Calculated properties

## Ce6TaN8 in Fm-3m
DFT (r2SCAN) results
heat of formation: -1.58 eV per atom

## NaCu15Zn8Sn8S32 in P-4
r2SCANh results
heat of formation: -0.63 eV per atom

## Ba6Os2ON6 in R-3
DFT (r2SCAN) results
heat of formation: -0.99 eV per atom

## Cu2ZnGeTe2S2 in P1
r2SCAN+rVV10 results
heat of formation: -0.35 eV per atom

## Hf4TiTa2C6O2 in P-3m1
DFT (r2SCAN) results
heat of formation: -1.45 eV per atom

## Zr2ZnGa5 in I-4m2
DFT (r2SCAN) results
heat of formation: -0.51 eV per atom

## KHf8B18 in P6/mmm
DFT (r2SCAN) results
heat of formation: -0.91 eV per atom

## PbIn15Se8S16 in Pm
HSEsol results
heat of formation: -0.59 eV per atom

## BaPt3P2 in C2/m
DFT (r2SCAN) results
heat of formation: -0.95 eV per atom

## LiBiSe2 in R-3m
r2SCAN+rVV10 results
heat of formation: -0.83 eV per atom

## CaFeO4 in I41/amd
r2SCAN+U results
heat of formation: -1.64 eV per atom

## ZnNiP2S6 in Cc
r2SCAN+rVV10 results
heat of formation: -0.47 eV per atom

## Mg3CdV4F16 in Cmmm
r2SCAN+U results
heat of formation: -3.24 eV per atom

## Au4InSb4P8F47 in P1
HSE06+D3 results
heat of formation: -2.26 eV per atom

## CaC2S2O6F6 in R-3
r2SCAN+rVV10 results
heat of formation: -1.87 eV per atom

## NiHg2S in R3m
DFT (r2SCAN) results
heat of formation: -0.11 eV per atom